Computed values

* Cs2Co2O5 (Cccm): DFT (r2SCAN) magnetic moment per atom 0.00 μB per atom
* manganese disulfide (MnS2) (No. 166): DFT (r2SCAN) (remark: the magnetic order is undecided) magnetic moment per atom 1.00 μB per atom
* Ba4ZnTiOs2O12 (No. 166): r²SCAN+U magnetic moment per atom 0.00 μB per atom
* Li5Fe3O8 (No. 5): r²SCAN+U magnetic moment per atom 0.19 μB per atom
* Sr2Ca3Al3 (No. 108): DFT (r2SCAN) magnetic moment per atom 0.04 μB per atom
* LuHfF7 (P21): DFT (r2SCAN) magnetic moment per atom 0.00 μB per atom
* Ba2Pd2Pb (No. 127): DFT (r2SCAN) magnetic moment per atom 0.00 μB per atom
* cesium zinc trifluoride (CsZnF3) (No. 221): PBE0 magnetic moment per atom 0.00 μB per atom
* Ho3Au4Sb4 (No. 215): DFT (r2SCAN) (remark: 4f moments left out) magnetic moment per atom 0.00 μB per atom
* GdZnI5 (P4/n): r²SCAN+rVV10 magnetic moment per atom 0.00 μB per atom
* NaAuSe2 (No. 14): DFT (PBE) magnetic moment per atom 0.00 μB per atom
* NaNiSn (No. 62): DFT (r2SCAN) magnetic moment per atom 0.00 μB per atom
* CsU2Se6 (No. 71): r²SCAN+rVV10 (remark: the magnetic order is undecided) magnetic moment per atom 0.42 μB per atom
* Cs2NiO2 (I4/mmm): DFT (r2SCAN) magnetic moment per atom 0.00 μB per atom
* NaLiTiO3 (No. 15): hybrid DFT (HSE06) magnetic moment per atom 0.00 μB per atom
* Mg2CuAs2 (No. 156): DFT (PBEsol) magnetic moment per atom 0.00 μB per atom
* LuIrGe (No. 62): DFT (PBE) magnetic moment per atom 0.00 μB per atom
* CeNiC2 (No. 9): DFT (r2SCAN) magnetic moment per atom 0.27 μB per atom
* Mn2Fe3Co4B2 (No. 65): DFT (PBE) magnetic moment per atom 1.70 μB per atom
* lutetium oxyfluoride (LuOF) (No. 166): DFT (r2SCAN) magnetic moment per atom 0.00 μB per atom
* SrYAuTe3 (No. 63): r²SCAN+rVV10 magnetic moment per atom 0.00 μB per atom
* Pd2PtSn (No. 123): DFT (r2SCAN) magnetic moment per atom 0.00 μB per atom
* CsAuO2 (Im-3m): DFT (r2SCAN) magnetic moment per atom 0.00 μB per atom
* NiCr3O6 (No. 1): r²SCAN+U magnetic moment per atom 0.60 μB per atom